Simulation summary

compound & space group & case & method & remark & result \\
\hline
interstitial H in amorphous In-W oxide (In:W = 14:1) & - & 156-atom sample no. 4 & DD-PBE0 & a learned potential made the glass; not checked against measurements & transition level below conduction band (+1/-1, between each charge's most stable site, counting only the hydride at -1) -0.89 eV; transition level below conduction band (+1/-1, between each charge's most stable site) -0.42 eV \\
F on O's site in amorphous In-Ga oxide (In:Ga = 2:1) & - & at an O site originally bonded to In at 2.12 Å, In at 2.15 Å, In at 2.24 Å, In at 2.26 Å & HSE06 & a learned potential made the glass; not checked against measurements; one site in one model; one of its charges may have a lower form; it settled at another place or with other bonds; includes a lasting rearrangement of the glass & transition level below conduction band (+1/-1) -1.33 eV \\
Cl_O defect in a-Ga-Zn-O (Ga/Zn = 2/1) & - & O site with Ga–O bonds of 1.94 and 2.13 Å and Zn–O bonds of 1.97 and 1.98 Å before substitution & HISS & a learned potential made the glass; not checked against measurements; one site in one model & transition level below conduction band (+1/-1) 0.08 eV \\
oxygen vacancy in amorphous indium–gallium oxide (In:Ga atomic ratio 1:2) & - & average over samples & HSE06 & a learned potential made the glass; not checked against measurements; the RPA puts such levels lower in energy & transition level below conduction band (+2/0, between each charge's most stable site) -0.15 eV \\
chlorine substituting for oxygen in amorphous InGaZnO4 with a low density of 4.75 g/cm³ & - & on a fourfold-coordinated O site with Zn (1.95, 2.00, 2.05 Å) and In (2.06 Å) neighbors in the pristine host & HSE06 & a learned potential made the glass; not checked against measurements; one site in one model; one of its charges may have a lower form; includes a lasting rearrangement of the glass & transition level below conduction band (+1/-1) -0.26 eV \\
amorphous indium tin oxide (In:Sn = 9:1 in atomic ratio) with interstitial hydrogen & - & sample #3, 153 atoms & r²SCAN & a learned potential made the glass; not checked against measurements; the RPA puts such levels lower in energy & transition level below conduction band (+1/-1, between each charge's most stable site, counting only the hydride at -1) -1.47 eV; transition level below conduction band (+1/-1, between each charge's most stable site) -1.27 eV \\
interstitial H in amorphous In-Hf oxide (In:Hf = 5:1) & - & mean over sites & DD-PBE0 & a learned potential made the glass; not checked against measurements & transition level below conduction band (+1/-1, counting only the hydride at -1) -0.60 eV \\
self-trapped holes (a peroxide at charge +2) in amorphous Ga-Zn oxide (Ga:Zn = 1:5) & - & on atoms up to a few Å from an O site at the VB top, whose original bonds measured 1.89 Å to Ga and 2.02, 2.08 and 2.16 Å to Zn & r²SCAN & a learned potential made the glass; not checked against measurements, and a related check on crystals missed; a single hole may be bound too weakly; one site in one model; includes a lasting rearrangement of the glass; a lower form of another sort isn't counted; the holes would rather be in the valence band & transition level below conduction band (+1/0) 1.98 eV; transition level above valence band (+1/0) -0.60 eV \\
amorphous gallium zinc oxide (Ga:Zn = 5:1 in atomic ratio) with interstitial oxygen & - & at a site where it rests at charge 0 as a peroxide ion, with O bonded to Ga at 1.90 Å, Ga at 2.23 Å, Zn at 2.36 Å, and O bonded to Ga at 1.96 Å, Ga at 2.08 Å & HSE06 (relaxed in HSE06) & a learned potential made the glass; not checked against measurements, and a related check on crystals missed; one site in one model; a lower form exists & transition level below conduction band (-1/-2) 2.19 eV; transition level above valence band (0/-2) 1.83 eV; transition level above valence band (-1/-2) 1.47 eV \\
tetragonal GeSi3 & P-4m2 & arsenic-on-germanium substitution (As_Ge), ordered phase of the alloy & DD-RSH-CAM & a less sure level; may be too deep; this method missed its lab check & transition level below conduction band (+1/0) 0.14 eV \\
substitutional F at the O site in a-InGaZnO with In:Ga:Zn = 2:1:2 & - & O site originally coordinated by two Zn at 2.00 and 2.10 Å and two In at 2.15 and 2.18 Å & HSE06 & a learned potential made the glass; not checked against measurements; one site in one model; includes a lasting rearrangement of the glass & transition level below conduction band (+1/-1) -1.46 eV \\